Simulation summary

| Crystal | System | Method | Remark | Energy relative to the wurtzite phase [meV per formula unit] |
|---|---|---|---|---|
| B1-phase Al0.67Sc0.33N with Gd occupying 12.5% of cation sites | unstressed, disorder represented by a single Al26Sc16Gd6N48 quasirandom cell | r²SCAN+rVV10 | this method missed its lab check | 166.1 |
| planar-constrained hexagonal h-AlN with 41.7% of the cations replaced by Gd | unstressed, disorder represented by a single Al28Gd20N48 quasirandom cell | PBEsol | not checked against measurements | 166.0 |
| La-doped zinc-blende Ga0.75Sc0.25N (4.17% of cations replaced) | unstressed, disorder represented by a single Ga34Sc12La2N48 quasirandom cell | r2SCAN | not checked against measurements | 64.6 |
| cubic rocksalt (B1) AlN with magnesium and zirconium substituting 8.33% and 8.33% of the cations, respectively | unstressed, disorder represented by a single Al40Mg4Zr4N48 quasirandom cell | PBEsol | the same calculation in r2SCAN+rVV10 missed its lab check | 137.7 |
| Sc-doped zinc-blende GaN (4.17% of cations replaced) | unstressed, disorder represented by a single Ga46Sc2N48 quasirandom cell | r2SCAN | not checked against measurements | 18.5 |
| planar-constrained hexagonal h-Al0.67Sc0.33N with 16.7% of the cations replaced by Y | unstressed, disorder represented by a single Al24Sc16Y8N48 quasirandom cell | PBEsol | not checked against measurements | 58.1 |
| Sc-doped zinc-blende GaN (33.3% of cations replaced) | unstressed, disorder represented by a single Ga32Sc16N48 quasirandom cell | LDA | not checked against measurements | 33.5 |
| layered hexagonal (held flat) GaN with Zn on 4.17% of the cation sites and Zr on 4.17% of the cation sites | stress-free, one quasi-random Ga44Zn2Zr2N48 cell | LDA | not checked against measurements | 421.4 |
| Lu-doped zinc-blende Al0.83Sc0.17N (4.17% of cations replaced) | unstressed, disorder represented by a single Al38Sc8Lu2N48 quasirandom cell | LDA | not checked against measurements | 79.1 |
| vacancy-compensated Zn-doped zinc-blende Al0.67Sc0.33N (12.5% of cation sites substituted, 4.17% of N sites vacant) | unstressed, disorder represented by a single Al26Sc16Zn6N46 quasirandom cell | r2SCAN | not checked against measurements | 105.3 |
| planar-constrained hexagonal h-Al0.75Sc0.25N with 2.08% of the cations replaced by In | unstressed, disorder represented by a single Al35Sc12InN48 quasirandom cell | HSE06 on r²SCAN+rVV10 geometries | not checked against measurements | 123.1 |
| Mg/O co-doped GaN (8.33% Mg on metal sites, 8.33% O on anion sites) constrained to the flat-layered hexagonal geometry | unstressed, disorder represented by a single Ga44Mg4N44O4 quasirandom cell | HSE06 on r²SCAN+rVV10 geometries | not checked against measurements | 416.1 |
| rock salt AlN with Er on 25% of the cation sites | stress-free, one quasi-random Al36Er12N48 cell | HSE06 on r²SCAN+rVV10 geometries | the same calculation in r2SCAN+rVV10 missed its lab check | 350.5 |
| B1-phase Zn0.67Mg0.33O with Be occupying 16.7% of cation sites | unstressed, disorder represented by a single Zn24Mg16Be8O48 quasirandom cell | HSE06 on r²SCAN+rVV10 geometries | the same calculation in r2SCAN+rVV10 missed its lab check | 175.0 |
| zinc blende ZnO co-doped with 4.17% Li and 4.17% In on the cation sites | unstressed, disorder represented by a single Zn44Li2In2O48 quasirandom cell | r2SCAN | not checked against measurements | 28.1 |
| AlN in the flat-layer P6_3/mmc-type hexagonal structure (planarity imposed), with Zn on 6.25% and Mo on 2.08% of cation sites | unstressed, disorder represented by a single Al44Zn3MoN48 quasirandom cell | LDA | not checked against measurements | 170.5 |